Calculated properties

## gaseous VCl3(NEt2), name: trichloro(diethylamido)vanadium
binary-encounter-Bethe (BEB) theory on G0W0 levels//ωB97X-D3(BJ) results
remark: not checked against measurements
peak value of the total electron ionisation cross-section Q_ion: 27.5 Å²
electron ionization (EI) cross-section peak energy: 74 eV

## H2O2 oxidation of the Si–H bond in Si(OSiH3)2(SiH3)-H in water in the presence of NH3 (cluster model of native oxide on Si), extra explicit H2O: 3, etchant: 1 M and preassociated, oxidation: multistep
ωB97M-V/SMD//B3LYP-D4 results
remark: this method missed its lab check; probably too high, as this functional overestimates saddles with a long O-O bond
G_rel of TS2 (H–O formation + Si–H scission + O–O scission + H transfer, 25 °C, zero at isolated reactants): 82.8 kJ mol⁻¹

## amorphous-phase Ga2O3, O atom (bonded to 3 Ga; 2.76 Å from the defect) at an O vacancy holding one H (charge -1; as H on metal; the missing O was bonded to 3 Ga; nearest metals Ga at 1.9 Å, Ga at 1.9 Å, Ga at 2.0 Å, Ga at 2.6 Å and Ga at 3.2 Å)
LAK on r2SCAN geometries results
remark: such values missed their lab check; a learned potential made the glass; metals trap two of the electrons
¹⁷O QCC (C_Q): 5.43 MHz

## fluorinated alpha-Al2O3(0001), 15.3 F/nm², ligand transfer F* + Si(CH3)3(OCH3) → OCH3* + SiF(CH3)3, which hands OCH3 to a top Al atom (originally bonded to 3 O and 3 F), periodic surface cell, 1.37 nm² in area
ωB97M-V//r2SCAN+rVV10 results
remark: r2SCAN+rVV10 missed its lab check on barriers; a surface atom is also pulled from its site; the product has a lower form
overall energy barrier, desorption included (largest energy rise from any state to any later state): 2.89 eV

## Si-site B complexed with H in the vicinity of the Si(001)–Si3N4 interface, 0.7 Å from interface 1 on the Si side
r2SCAN results
remark: one site in one model; this method missed its lab check
Si-H bond distance, charge state 0: 1.490 Å
harmonic-approximation Si-H stretch wavenumber ν̃ at q = 0: 2181 cm⁻¹
anharmonic Si-H stretch wavenumber, charge state 0: 2117 cm⁻¹
harmonic Si-D stretching-mode wavenumber in the 0 charge state: 1569 cm⁻¹
anharmonic Si-D stretching frequency, charge state 0: 1536 cm⁻¹

## Zn2SnO4 (P4122), with 12.5% of Zn replaced by Sb (3.1 × 10^21 cm^-3), neutral dopant in a periodic supercell, site coordinated by 4 O, undoped r2SCAN lattice parameters, site symmetry 2, without SOC
TASK on r2SCAN geometries results
remark: the same calculation in HSE06 missed its lab check
Burstein–Moss shift of the undoped host at the same electron concentration in the rigid-band approximation: 1.800 eV
optical effective mass for the same electron doping modeled by a rigid Fermi-level shift in the undoped host: 0.619 mₑ
unscreened intraband plasma energy ħω_p of the dopant-free host with the Fermi level rigidly shifted to the same electron density: 2.62 eV

## surface-hydroxylated m-ZrO2(-111) (4.5 OH_br/nm²), surface Zr atom (bonded to 6 O, and to Cl of the adsorbate; 1.5 Å below the adsorbate-free surface's top heavy atom; one of 2 alike) beside intact adsorbed TiCl4, surface coverage 0.75 nm⁻²
HSE06 ΔSCF on r2SCAN+rVV10 geometries results
remark: its lab check passed, but had no case like this; its calibration, in a metal, may not carry over; a bond of the surface opens; less sure for a transition metal in a compound
Zr 3d5/2 binding energy (referenced to the vacuum level of the adsorbate-free surface, calibrated to one measured line): 186.28 eV

## HfSiO4 [I41/amd], Si on Hf's site next to Si on Hf's site, charge +3, C1 symmetry, local vibrational mode: the 3rd highest of 4 found about its light atoms, in a phonon gap
r2SCAN results
remark: its lab check passed, but had no case like this; further local modes may be missing
harmonic wavenumber ν̃: 743 cm⁻¹
harmonic vibrational wavenumber with ³⁰Si substituted for ²⁸Si at both Si atoms of the defect: 738 cm⁻¹

## RhSi [Pnma], Al diffusion via vacancies, substitutional on the Si site, paired with a Si vacancy, b < a < c setting
optB86b-vdW on r2SCAN geometries results
remark: the same calculation in r2SCAN missed its lab check
extrinsic diffusion activation energy (fixed vacancy concentration): 0.83 eV

## hydroxylated monoclinic HfO2(001), with 7.6 bridging OH per nm², reaction O-H* + MgCp2 → O-Mg(C5H5)* + CpH (first ligand exchange), 1.06 nm² cell
ωB97M-V//r2SCAN+rVV10 results
remark: not checked against measurements
reactant adsorption energy (negative if bound): -1.26 eV
energy of the separated products relative to the separated reactants: -1.12 eV
E(separated products, best site found) − E(separated reactants): -1.95 eV
reaction energy excluding product desorption (separated reactants to adsorbed products): -1.69 eV
E_des (product): 0.57 eV

## the reaction MoCp2Cl2* → MoCpCl2* + (Cp)* on Mo(110) precovered with 1.7 (Cp) per nm², 1.75 nm² cell
harmonic transition-state theory on RPBE//rev-vdW-DF2 results
remark: the path may rise further; any barrier to entering the layer is left out; only an estimate, as no saddle converged; may be too fast, as any rise to the separated fragments isn't counted
base-10 logarithm of the reaction probability per incident gas molecule at 300 °C, if not blocked by the layer: -9.3

## Hf0.5Zr0.5O2:Ga,Sc (P21/c monoclinic), Ga on 3.12% and Sc on 3.12% of cation sites, compensating vacancies on 1.56% of O sites, fully relaxed Hf15Zr15GaScO63 supercell, one special quasi-random structure
r2SCAN+rVV10 results
Q_Bader(Sc), mean: 2.13 e

## gaseous Si(OEt), name: ethoxosilicon
binary-encounter-Bethe (BEB) theory on G0W0 levels//ωB97X-D3(BJ) results
remark: not checked against measurements
ionization rate constant Kiz for Maxwellian electrons at Te = 2 eV: 9.2e-16 m³/s
ionization rate constant Kiz for Maxwellian electrons at Te = 3 eV: 4.5e-15 m³/s
ionization rate constant Kiz for Maxwellian electrons at Te = 5 eV: 2.1e-14 m³/s
ionization rate constant Kiz for Maxwellian electrons at Te = 10 eV: 8.9e-14 m³/s

## amorphous InGaZnO4 (cooled at 3 K/ps), O atom (bonded to 1 In, 1 Ga and 2 Zn; 3.35 Å from the defect) at interstitial H (charge +1; as a hydroxyl; nearest metals Ga at 2.3 Å, Ga at 2.6 Å, In at 2.8 Å, Zn at 2.9 Å and In at 3.0 Å)
r2SCAN results
remark: not checked against measurements; a learned potential made the glass; includes a lasting rearrangement of the glass; without the cell's charged background, about 0.2 eV higher per unit of positive charge; with the core hole its sign may differ
O 1s binding energy shift in the initial-state approximation, relative to the O mean in the pristine film: 0.19 eV
initial-state chemical shift of the O 1s XPS binding energy from the same atom's defect-free value: -0.26 eV

## AsGa [F-43m], As_Ga at the As core of the vacancy-type Frank partial, partial with b = 1/3⟨111⟩ bounding a (111) stacking fault, ξ ∥ ⟨110⟩, lowest-energy core of those found, 1 defect per 16.0 Å of line length
r2SCAN results
remark: this method missed its lab check in Si; the clean core has a lower form, which was corrected for
binding energy to the dislocation (positive = attractive) at a Fermi level 0.09 eV above the VBM: 0.90 eV
binding energy to the dislocation (positive = attractive) at a Fermi level 0.85 eV above the VBM: 1.54 eV

## HfZrO4 [Pc], La on Zr's site next to interstitial H, polar orthorhombic phase, Hf and Zr in alternate (001) planes, charge +1, spin 1/2, about C1 symmetry, nucleus: Hf with 7 O at 2.02 to 2.34 Å, 2.08 Å from the atom with the most spin
DD-PBE0 on HSE06 geometries results
remark: a lower, rearranged state exists; the isotropic part lacks core polarization
isotropic component of the ¹⁷⁷Hf hyperfine tensor: -23.0 MHz
axial part (A∥ − A_iso)/2 of the ¹⁷⁷Hf hyperfine tensor: -0.95 MHz

## the reaction Al(CH3)ClI* → Al(CH3)I* + Cl* on Al/Cu-terminated θ-CuAl2(101)
rev-vdW-DF2 results
remark: this method missed its lab check
forward barrier Ea,fwd, referenced to the adsorbed reactant: 0.06 eV
transition-state energy referenced to the vapor-phase reactant: -1.51 eV

## amorphous TiO2, reaction Ti-O + CH3OH → Ti-OCH3 + H-O of one molecule with one Ti-O bond, at one 1.95 Å bond picked as typical, with the attacked Ti bonded to 6 O, and the leaving O to 3 Ti at angles of 107° and 135° to the bond
r2SCAN+rVV10 results
remark: a learned potential made the glass; the attacked bond doesn't fully break; a higher saddle may lie on the way
calculated transition-state band gap at Γ: 2.88 eV

## amorphous In2O3, In atom (bonded to 4 O and 1 H; to 5 O without the defect; 2.36 Å from the defect) at an O vacancy holding two H (charge 0; as two H on metals; the missing O was bonded to 4 In; nearest metals In at 2.1 Å, In at 2.2 Å, In at 2.4 Å, In at 2.9 Å and In at 3.9 Å)
HSE06 on r2SCAN geometries results
remark: such values missed their lab check, which had only other elements; a learned potential made the glass
¹¹⁵In quadrupolar coupling constant C_Q: -278 MHz

## dissociation of SiH2I2* into SiH2I* and I* on the Si-terminated (112) surface of tetragonal WSi2 precovered with 5.6 I atoms/nm², slab area 1.24 × 10⁻¹⁴ cm² per cell
rev-vdW-DF2 results
remark: not checked against measurements; the surface itself rearranges; the layer rearranges into a higher form than its reference, and a lower one may exist; an adsorbed state may be short-lived; the layer has a lower arrangement that the search missed; may include a further rebuilding of the surface
reaction energy with each species adsorbed separately: 0.62 eV

## a bilayer of α-In2Se3-type Al2Te3 (fourfold side down) on α-In2Se3-type Al2Te3 (fourfold side up) sliding from AcBbA BcCaB to AcBbA CaAbC stacking, sites lettered from the bottom, anions in capitals
optB86b-vdW results
remark: the same calculation in r2SCAN+rVV10 missed its lab check; sensitive to the choice of valence shells
Frenkel–Kontorova soliton width for a shear wall: 4.05 nm

## (110) surface of CuCl, ligand transfer Cl* + Zn(CH3)2 → CH3* + ZnCl(CH3), which hands CH3 to a top Cu atom (originally bonded to 3 Cl), periodic surface cell, 1.60 nm² in area
transition-state theory on RPBE//r2SCAN+rVV10 results
remark: r2SCAN+rVV10 missed its lab check on barriers; a lower path may exist; the whole slab distorted, so it may not be the real surface
log10(rate/s⁻¹) per free site, from the gas at 1 Torr and 150 °C: -9.8
log10(rate/s⁻¹) per free site, from the gas at 1 Torr and 250 °C: -7.7
log10(rate/s⁻¹) per free site, from the gas at 1 Torr and 350 °C: -6.2

## gaseous La(NHMe)3, name: tris(methylamido)lanthanum
ωB97M-V//ωB97X-D3(BJ) results
contribution of nitrogen 2p atomic orbitals to the molecular orbital that loses an electron on vertical ionization: 83 %
contribution of hydrogen 1s atomic orbitals to the molecular orbital that loses an electron on vertical ionization: 11 %
root-mean-square (RMS) radius of the orbital from which the electron is removed in vertical ionization: 2.3 Å

## In-Ga-Zn oxide (amorphous, 1:4:1 metal atomic ratio), 12 Zn atoms, no defects, quench #3
LAK on r2SCAN geometries results
remark: such values missed their lab check; a learned potential made the glass
average magnitude of the ⁶⁷Zn quadrupole coupling constant C_Q over all Zn atoms: 23.3 MHz
⟨abs(C_Q)⟩ of ⁶⁷Zn over the 9 sites with 4 Zn–O bonds each: 24.1 MHz
⟨abs(C_Q)⟩ of ⁶⁷Zn over the 3 sites with 5 Zn–O bonds each: 21.0 MHz